{"formula": "trigonal YGaN₂", "sg": "No. 156", "case": "lattice parameters set to YAlN₂ values", "xc": "PET-OMat-S (machine-learned potential)", "arithmetic mean of the Voigt and Reuss shear moduli [GPa]": 25.51, "polycrystalline Young's modulus (Hill) [GPa]": 71.99, "C11 [GPa]": 181.3, "C12 [GPa]": 98.18, "C13 [GPa]": 115.0, "C33 [GPa]": 199.0}
{"formula": "orthorhombic Mg₄SO₃", "sg": "No. 38", "xc": "HSE06", "arithmetic mean of the Voigt and Reuss shear moduli [GPa]": 22.29, "polycrystalline Young's modulus (Hill) [GPa]": 61.83, "maximum zone-centre phonon frequency ω_max of the modelled cell [cm-1]": 602.3, "mixing energy relative to MgS and MgO in the P42/mnm structure [meV/atom]": 125.5, "isotropic Poisson ratio (VRH)": 0.387, "vL (polycrystal) [km/s]": 6.936}
{"formula": "In2P2S2Te3Se3", "sg": "P1", "xc": "PET-OMAD-S+D3(BJ) (machine-learned potential)", "remark": "doubtful: it relaxed to a cell whose proportions differ from the given one's by over 8%", "arithmetic mean of the Voigt and Reuss shear moduli [GPa]": 14.51, "polycrystalline Young's modulus (Hill) [GPa]": 37.10, "maximum zone-centre phonon frequency ω_max of the modelled cell [cm-1]": 507.8, "mixing energy relative to InPSSe₃ and InPSTe₃ in the P1 structure [meV/atom]": 12.33, "isotropic Poisson ratio (VRH)": 0.278, "vL (polycrystal) [km/s]": 3.038}
{"formula": "monoclinic BaCdSn₂Te₄", "sg": "No. 10", "xc": "PET-OMAD-S (machine-learned potential)", "arithmetic mean of the Voigt and Reuss shear moduli [GPa]": 14.30, "polycrystalline Young's modulus (Hill) [GPa]": 38.14, "isotropic Poisson ratio (VRH)": 0.334, "vL (polycrystal) [km/s]": 3.025, "polycrystalline shear wave velocity [km/s]": 1.511, "elastic-constant Debye temperature TD [K]": 157.3}
{"formula": "stannite Ag₂ZnGeS₄", "xc": "PET-MAD-S 1.6 (machine-learned potential)", "arithmetic mean of the Voigt and Reuss shear moduli [GPa]": 19.61, "polycrystalline Young's modulus (Hill) [GPa]": 53.09, "C11 [GPa]": 71.04, "C12 [GPa]": 52.69, "C13 [GPa]": 51.64, "C33 [GPa]": 93.24}
{"formula": "orthorhombic NbAsS", "sg": "No. 71", "xc": "PET-MAD-S 1.6 (machine-learned potential)", "arithmetic mean of the Voigt and Reuss shear moduli [GPa]": 67.63, "polycrystalline Young's modulus (Hill) [GPa]": 169.7, "isotropic Poisson ratio (VRH)": 0.255, "vL (polycrystal) [km/s]": 5.725, "polycrystalline shear wave velocity [km/s]": 3.285, "elastic-constant Debye temperature TD [K]": 417.2}
{"formula": "PbGe8Si3", "sg": "P3m1", "xc": "GFN1-xTB (tight binding)", "arithmetic mean of the Voigt and Reuss shear moduli [GPa]": 23.33, "polycrystalline Young's modulus (Hill) [GPa]": 62.47, "C11 [GPa]": 95.29, "C12 [GPa]": 50.70, "C13 [GPa]": 43.77, "C33 [GPa]": 114.8}
{"formula": "hexagonal SrPd₂Al₃", "sg": "No. 191", "xc": "SevenNet-l3i5 (machine-learned potential)", "arithmetic mean of the Voigt and Reuss shear moduli [GPa]": 27.53, "polycrystalline Young's modulus (Hill) [GPa]": 74.39, "C11 [GPa]": 104.5, "C12 [GPa]": 59.51, "C13 [GPa]": 73.61, "C33 [GPa]": 146.6}
{"formula": "tetragonal Ba₃GeSe₅", "sg": "No. 140", "xc": "MACE-MPA-0+D3(BJ) (machine-learned potential)", "arithmetic mean of the Voigt and Reuss shear moduli [GPa]": 19.56, "polycrystalline Young's modulus (Hill) [GPa]": 49.29, "C11 [GPa]": 52.52, "C12 [GPa]": 19.65, "C13 [GPa]": 27.85, "C33 [GPa]": 53.84}
{"formula": "orthorhombic V₃CN₂", "sg": "No. 38", "xc": "MACE-MPA-0 (machine-learned potential)", "arithmetic mean of the Voigt and Reuss shear moduli [GPa]": 77.36, "polycrystalline Young's modulus (Hill) [GPa]": 210.6, "isotropic Poisson ratio (VRH)": 0.361, "vL (polycrystal) [km/s]": 7.993, "polycrystalline shear wave velocity [km/s]": 3.729, "elastic-constant Debye temperature TD [K]": 588.3}
{"formula": "tetragonal TaNbZn", "sg": "No. 129", "xc": "PET-MAD-S 1.6 (machine-learned potential)", "remark": "doubtful: the cell is unstable against strain in DFT", "arithmetic mean of the Voigt and Reuss shear moduli [GPa]": 22.63, "polycrystalline Young's modulus (Hill) [GPa]": 64.04, "C11 [GPa]": 146.1, "C12 [GPa]": 125.4, "C13 [GPa]": 97.98, "C33 [GPa]": 197.8}
{"formula": "RbKAuAs", "sg": "P21/m", "xc": "optB88-vdW", "arithmetic mean of the Voigt and Reuss shear moduli [GPa]": 9.92, "polycrystalline Young's modulus (Hill) [GPa]": 25.84, "isotropic Poisson ratio (VRH)": 0.303, "vL (polycrystal) [km/s]": 2.585, "polycrystalline shear wave velocity [km/s]": 1.375}
{"formula": "tetragonal BaSr₂Zn", "sg": "No. 139", "xc": "PET-MAD-S 1.6 (machine-learned potential)", "arithmetic mean of the Voigt and Reuss shear moduli [GPa]": 9.58, "polycrystalline Young's modulus (Hill) [GPa]": 23.33, "maximum zone-centre phonon frequency ω_max of the modelled cell [cm-1]": 108.2, "mixing energy relative to Sr₃Zn and Ba₃Zn in the P4/mmm structure [meV/atom]": -3.752, "isotropic Poisson ratio (VRH)": 0.218, "vL (polycrystal) [km/s]": 2.724}
{"formula": "trigonal Ti₃MoCu₂", "sg": "No. 164", "xc": "EAM (force field)", "arithmetic mean of the Voigt and Reuss shear moduli [GPa]": 42.69, "polycrystalline Young's modulus (Hill) [GPa]": 113.7, "C11 [GPa]": 191.9, "C12 [GPa]": 85.25, "C13 [GPa]": 60.03, "C33 [GPa]": 220.1}
{"formula": "rhombohedral Ta₂Ni₃Ir", "sg": "No. 166", "xc": "SevenNet-l3i5 (machine-learned potential)", "arithmetic mean of the Voigt and Reuss shear moduli [GPa]": 69.06, "polycrystalline Young's modulus (Hill) [GPa]": 189.1, "C11 [GPa]": 399.1, "C12 [GPa]": 223.9, "C13 [GPa]": 204.6, "C33 [GPa]": 230.4}
{"formula": "triclinic TaAs₂", "sg": "No. 2", "xc": "PET-OMAD-S (machine-learned potential)", "arithmetic mean of the Voigt and Reuss shear moduli [GPa]": 84.23, "polycrystalline Young's modulus (Hill) [GPa]": 209.1, "isotropic Poisson ratio (VRH)": 0.241, "vL (polycrystal) [km/s]": 4.886, "polycrystalline shear wave velocity [km/s]": 2.854, "elastic-constant Debye temperature TD [K]": 361.6}
{"formula": "cubic V₆InSb", "sg": "No. 200", "xc": "PET-OMat-S (machine-learned potential)", "arithmetic mean of the Voigt and Reuss shear moduli [GPa]": 27.33, "polycrystalline Young's modulus (Hill) [GPa]": 77.20, "C11 [GPa]": 196.7, "C12 [GPa]": 121.4, "C44 [GPa]": 22.02, "isotropic Poisson ratio (VRH)": 0.412}
{"formula": "rhombohedral CGe₂Si₇", "sg": "No. 160", "xc": "PET-OMat-S (machine-learned potential)", "arithmetic mean of the Voigt and Reuss shear moduli [GPa]": 55.73, "polycrystalline Young's modulus (Hill) [GPa]": 137.8, "C11 [GPa]": 153.6, "C12 [GPa]": 50.18, "C13 [GPa]": 44.14, "C33 [GPa]": 203.2}
{"formula": "tetragonal WPdSi₂", "sg": "No. 123", "xc": "PET-OMAD-S (machine-learned potential)", "arithmetic mean of the Voigt and Reuss shear moduli [GPa]": 42.87, "polycrystalline Young's modulus (Hill) [GPa]": 120.0, "C11 [GPa]": 244.3, "C12 [GPa]": 216.3, "C13 [GPa]": 132.7, "C33 [GPa]": 337.1}
{"formula": "tetragonal Zn₂Pt₅Cu", "sg": "No. 139", "xc": "PET-OMAD-S (machine-learned potential)", "arithmetic mean of the Voigt and Reuss shear moduli [GPa]": 63.12, "polycrystalline Young's modulus (Hill) [GPa]": 172.1, "C11 [GPa]": 298.7, "C12 [GPa]": 134.0, "C13 [GPa]": 194.2, "C33 [GPa]": 244.1}
{"formula": "GePb4C4Sn", "sg": "I-4", "xc": "PET-OMAD-S (machine-learned potential)", "arithmetic mean of the Voigt and Reuss shear moduli [GPa]": 39.72, "polycrystalline Young's modulus (Hill) [GPa]": 102.6, "C11 [GPa]": 130.2, "C12 [GPa]": 50.63, "C13 [GPa]": 63.17, "C33 [GPa]": 122.1}
{"formula": "orthorhombic Mg₄SnTe₅", "sg": "No. 71", "xc": "PBEsol", "arithmetic mean of the Voigt and Reuss shear moduli [GPa]": 29.31, "polycrystalline Young's modulus (Hill) [GPa]": 73.33, "isotropic Poisson ratio (VRH)": 0.251, "vL (polycrystal) [km/s]": 4.094, "polycrystalline shear wave velocity [km/s]": 2.360, "elastic-constant Debye temperature TD [K]": 260.2}
{"formula": "Pt4GaSn", "sg": "P4/mmm", "xc": "PBEsol", "arithmetic mean of the Voigt and Reuss shear moduli [GPa]": 37.63, "polycrystalline Young's modulus (Hill) [GPa]": 105.5, "C11 [GPa]": 214.7, "C12 [GPa]": 195.7, "C13 [GPa]": 157.9, "C33 [GPa]": 193.5}
{"formula": "tetragonal PbGe₂Si₅", "sg": "No. 121", "xc": "GFN1-xTB (tight binding)", "arithmetic mean of the Voigt and Reuss shear moduli [GPa]": 33.18, "polycrystalline Young's modulus (Hill) [GPa]": 85.78, "C11 [GPa]": 102.9, "C12 [GPa]": 50.83, "C13 [GPa]": 53.29, "C33 [GPa]": 100.0}